Computed values

At the DFT-r2SCAN level, a substitutional vanadium impurity at the Sn site in NbSnS2Se2 (P-3m1, #164) (1 in 4) (remark: doubtful) shows a degree of spin polarisation around E_F of 35.59 % and a net magnetic moment of the simulation cell (spin only) of 3.602 Bohr magnetons.
At the DFT-PBEsol level, CuAg2InTiSe4 (P-42m) shows a volume of 25.6 Å³ per atom.
According to DFT-r2SCAN, the (001) surface of Ca2W2N5 (C2/m, #12) (17.1 Å film) has a mean nearest-neighbour distance of 1.979 angstrom, a slab thickness between the outermost nuclei of 15.97 angstrom and a smallest interatomic separation of 1.763 angstrom.
At the DFT-r2SCAN level, the (100) surface of CaMgSb2 (Pmmn) (8.7 Å film) shows a valence band maximum below the vacuum level of 3.86 eV.
According to DFT-PBEsol, a Fe_Pt center in Pt2NiCu3 (C2/m, #12) (1 in 12) (remark: doubtful) has a density of electronic states g(E) within roughly 0.4 eV on either side of the Fermi level of 0.717 states/eV per atom, a degree of spin polarisation around E_F of -9.31 % and a net magnetic moment of the simulation cell (spin only) of 3.547 Bohr magnetons.
According to HSE12, the (100) surface of CuIn2AsS2 (I-4m2, #119) (8.1 Å film) has a valence band maximum below the vacuum level of 5.37 eV.
According to BEEF-vdW, Sb substituting for Te in Pd2MnTe4 (I41/amd) (1 in 16) has a density of electronic states g(E) within roughly 0.4 eV on either side of the Fermi level of 0.644 states/eV per atom, a degree of spin polarisation around E_F of -13.19 %, a net magnetic moment of the simulation cell (spin only) of 10.56 Bohr magnetons and a largest single-site spin moment (m_max) of 3.142 Bohr magnetons.
At the DFT-r2SCAN level, BaIn6Ga2 (P4/mmm, #123) (remark: doubtful) shows a density of electronic states g(E) within roughly 0.4 eV on either side of the Fermi level of 0.429 states/eV per atom.
At the r2SCAN+rVV10 level, Zr3PTe14 (P1, #1) (far pair) (remark: doubtful: it includes the strain energy of another functional's geometry) shows an energy of the pair relative to the two isolated defects of -0.046 eV.
According to TASK, the (11-20) surface of WC-type hafnium monosulfide (11.7 Å film) has a work function φ of 2.94 eV.
At the DFT-r2SCAN level, WMoIr3Co3 (P-6m2, #187) shows a density of electronic states g(E) within roughly 0.4 eV on either side of the Fermi level of 0.571 states/eV per atom, a degree of spin polarisation around E_F of -4.92 % and a largest single-site spin moment (m_max) of 1.438 Bohr magnetons.
At the DFT-HSE06 level, the (101) surface of BaIn2Te4 (P4/nbm, #125) (13.6 Å film) shows a mean nearest-neighbour distance of 2.866 angstrom, a slab thickness between the outermost nuclei of 12.97 angstrom and a smallest interatomic separation of 2.625 angstrom.
At the MACE-MPA-0 (machine-learned potential) level, a Cu_Au^{×} center (site 3 of 3) in MnAu5Cu2 (Pbam, #55) (32-atom cell, from the pure elements) shows a formation energy E_f of 0.19 eV.
At the DFT-HSE06 level, Mg14AlSn (P312, #149) shows a density of electronic states g(E) within roughly 0.4 eV on either side of the Fermi level of 0.389 states/eV per atom.
At the WC level, a Ti_In^{×} center in TiFe4In (F-43m, #216) (24-atom cell) (remark: doubtful) shows a density of electronic states g(E) within roughly 0.4 eV on either side of the Fermi level of 0.861 states/eV per atom, a degree of spin polarisation around E_F of -6.48 %, a net magnetic moment of the simulation cell (spin only) of 25.26 Bohr magnetons and a largest single-site spin moment (m_max) of 1.915 Bohr magnetons.
At the DFT (LDA) level, a Vac_Zn^{×} center in MgCdZnSe3 (Cm, #8) (36-atom cell) (remark: doubtful: the moment doesn't fit the electron count, so bands are partly filled on this k-mesh) shows a net magnetic moment of the simulation cell (spin only) of 1.554 Bohr magnetons and a largest single-site spin moment (m_max) of 0.289 Bohr magnetons.
According to DFT-PBEsol, a Bi_Ti center in Ti2AlN (P6_3/mmc, #194) (1 in 16) has a ΔE_sub of 5.23 eV.
At the DFT-PBEsol level, a Ca_Mg center in SrMgCu2Ga2 (C2/m, #12) (1 in 4) shows a density of electronic states g(E) within roughly 0.4 eV on either side of the Fermi level of 0.446 states/eV per atom.
At the PET-OMat-S (machine-learned potential) level, the (110) surface of RuCo4Ni3 (Pmm2) (8.1 Å film) shows an E_surf of 2.05 J m-2.
According to DFT-HSE06, cubic perovskite potassium metaniobate has a calculated electronic band gap of 2.86 eV.
At the PET-OMat-S (machine-learned potential) level, Nb6CN2 (P-31m) shows an E_f of -0.74 eV per atom.
At the optB88-vdW level, a Zn_Al center in Al2SiS (I-42d, #122) (1 in 32) shows a net magnetic moment of the simulation cell (spin only) of 1 Bohr magnetons and a largest single-site spin moment (m_max) of 0.204 Bohr magnetons.
According to DFT-PBEsol, ordered In0.5Ga0.5S (C2/c, #15) has a transverse wave speed c_T in a polycrystalline solid of 1.571 km s⁻¹ and a Debye characteristic temperature from elastic data of 182.9 K.
At the DFT-PBEsol level, a neutral B vacancy in Ca3BPO3 (P63/mmc) (48-atom cell, from the pure elements) (remark: doubtful) shows a formation energy E_f of 9.54 eV.